DFT results

amorphous TiO2 film surface with an areal OH density of 4.1/nm², reaction O-H* + Hf(NMe2)4 → O-Hf(NMe2)3* + HNMe2 (Hf(NMe2)4 = tetrakis(dimethylamido)hafnium) at a full inhibitor layer of butylphosphonic acid (bound by BuPO3H2 + OH* → PC4H10O3* + H2O; 3.4 per nm²), less one molecule per cell,, in-plane cell area 1.46 nm²
functional: HSE06-D3(BJ)//r2SCAN+rVV10
remark: not checked against measurements; one patch of a glass that a learned potential made; the reference layer relaxed to a lower form; the separated products may be too high
ΔE_rxn (separated reactants → separated products): 0.92 eV

amorphous oxide with a metal composition of In:Ga:Zn = 4:2:3, O atom (bonded to 2 In, 1 Ga and 1 Zn; 3.75 Å from the defect) at interstitial H (charge +1; as a hydroxyl; nearest metals Zn at 2.5 Å, In at 2.6 Å, Ga at 2.6 Å, In at 3.3 Å and Ga at 3.4 Å)
functional: LAK on r2SCAN geometries
remark: such values missed their lab check; a learned potential made the glass; includes a lasting rearrangement of the glass
¹⁷O quadrupole coupling C_Q (eQV_zz/h): -2.01 MHz

elementary step SiH4(ads) + Br(ads) → SiH3(ads) + HBr(ads) on tetragonal WSi2(112) with Si termination
functional: rev-vdW-DF2
Si–H distance in the transition state, breaking bond: 1.80 angstrom
d(H–Br) at the transition state for the incipient bond: 1.86 angstrom
absolute value of the transition-state imaginary frequency, frozen slab: 622 cm^-1
total net Bader charge of the adsorbed species in the TS geometry: -0.34 e
ZPE correction to E_a,fwd: -0.09 eV

electron-attachment-induced fragmentation of vapor-phase SiHF2 into SiF2⁻ and neutral H
functional: B2GP-PLYP-D3(BJ)//ωB97X-D3(BJ)
remark: not checked against measurements
thermochemical onset at 0 K: 1.48 eV

Mg/Ta co-substituted AlN in the layered hexagonal phase, kept flat, with cation-site fractions of 16.7% and 8.33%, respectively, pinned to the wurtzite polymorph's (0001) surface mesh, biaxial in-plane strain of +2%, cation disorder from a single Al36Mg8Ta4N48 SQS
functional: PBEsol
remark: not checked against measurements
total energy difference with respect to the wurtzite-phase film: 151.9 meV per formula unit

dried amorphous SiO2, with strained, exposed Si and 1.4 free OH per nm², reaction HfCl4 → HfCl3* + Cl* at a full inhibitor layer of aniline (bound by aniline → C6H6N* + H*; 1.4 per nm²), less one molecule per cell,, 1.45 nm² cell, gas at 10 Pa
functional: transition-state theory on optB88-vdW//r2SCAN+rVV10
remark: not checked against measurements; one patch of a glass that a learned potential made; the slab has a lower form; with estimated vibrations
k_B T² d ln k/dT for the reaction from the adsorbed state at 250 °C: 0.65 eV
log10 of the first-order rate constant for reaction of the adsorbed species, in s⁻¹, at 250 °C: 6.8
log10(k_rev/s⁻¹) at 250 °C: -10.5
log10 of the reactive sticking coefficient at 250 °C: 0.0

amorphous porous organosilicate (SiCOH) with a 2:3 molar ratio of methyl groups to silicon (Si27C18O45H54 structural model), reaction Si-O + H2O → Si-OH + H-O of one molecule with one Si-O bond, for one representative 1.63 Å Si–O bond, attacked Si coordinated by 3 O and 1 C, leaving O by 2 Si, Si–O–Si angle 133°
functional: r2SCAN on r2SCAN+rVV10 geometries
remark: barely checked against measurements; the glass is a bond-switching model; probably about 0.2 eV too low, to judge by coupled cluster on molecules
E_TS (vs. free gas + empty glass): 1.60 eV
barrier height from the molecule's lowest-energy configuration adjacent to the bond: 1.81 eV

the aqueous cleavage of the Si-Si bond of Si(GeH3)(SiH3)(OH)-SiH3 (a cluster model of SiGe) by HF, 3 further explicit waters, etchant at 1 mol/L, associative path
functional: ωB97M-V/SMD//B3LYP-D4
remark: this method missed its lab check; the change with temperature is unreliable
effective activation Gibbs energy at 80 °C (maximum rise above the lowest preceding minimum, reactants included): 99.9 kJ mol⁻¹
log10 k (Eyring, per bond, k in s⁻¹, 80 °C, 1 M etchant): -1.9